According to r2SCAN molecular dynamics, the nitrogen recoil atom in Si$_2$N$_2$O (sinoite structure, axes c < b < a, bonded to 3 Si, 200-atom cell at 0 K, kicked along [0.24 -0.08 -1], 35° from pointing at a bonded neighbour, on a line that passes 1.0 Å from the Si atom 1.4 Å ahead) (remark: this method missed its lab check in oxides; from the kinematics of one head-on collision with a free atom) has a minimum hydrogen ion kinetic energy to reach the recoil threshold for any stable defect of 78.6 eV, a minimum helium ion kinetic energy to reach the recoil threshold for any stable defect of 28.5 eV, a minimum boron ion kinetic energy to reach the recoil threshold for any stable defect of 20.0 eV, a minimum fluorine ion kinetic energy to reach the recoil threshold for any stable defect of 20.2 eV, a minimum argon ion kinetic energy to reach the recoil threshold for any stable defect of 25.6 eV and a minimum arsenic ion kinetic energy to reach the recoil threshold for any stable defect of 37.1 eV.
At the r2SCAN molecular dynamics level, a recoiling B atom in BN (hexagonal BN structure, bonded to 3 N, 192-atom cell at 0 K, at r2SCAN+rVV10's lattice, kicked along [-1 0.31 0.69 0.57], 47° from pointing at a bonded neighbour, on a line that passes 0.8 Å from the N atom 4.0 Å ahead) (remark: not checked against measurements; from the kinematics of one head-on collision with a free atom) shows a minimum hydrogen ion kinetic energy to reach the recoil threshold for any stable defect of 131 eV, a minimum helium ion kinetic energy to reach the recoil threshold for any stable defect of 52.0 eV, a minimum boron ion kinetic energy to reach the recoil threshold for any stable defect of 41.0 eV, a minimum fluorine ion kinetic energy to reach the recoil threshold for any stable defect of 44.3 eV, a minimum argon ion kinetic energy to reach the recoil threshold for any stable defect of 61.2 eV and a minimum arsenic ion kinetic energy to reach the recoil threshold for any stable defect of 93.0 eV.
According to r2SCAN molecular dynamics, the antimony recoil atom in Sb$_2$Te$_3$ (tetradymite structure, bonded to 6 Te, 140-atom cell at 0 K, at r2SCAN+rVV10's lattice, kicked along [-0.07 1 -0.93 -0.04], 44° from pointing at a bonded neighbour, on a line that passes 2.0 Å from the Sb atom 3.8 Å ahead) (remark: not checked against measurements; from the kinematics of one head-on collision with a free atom) has a minimum hydrogen ion kinetic energy to reach the recoil threshold for any stable defect of 292 eV, a minimum helium ion kinetic energy to reach the recoil threshold for any stable defect of 77.2 eV, a minimum boron ion kinetic energy to reach the recoil threshold for any stable defect of 31.8 eV, a minimum fluorine ion kinetic energy to reach the recoil threshold for any stable defect of 20.4 eV, a minimum argon ion kinetic energy to reach the recoil threshold for any stable defect of 12.8 eV and a minimum arsenic ion kinetic energy to reach the recoil threshold for any stable defect of 10.1 eV.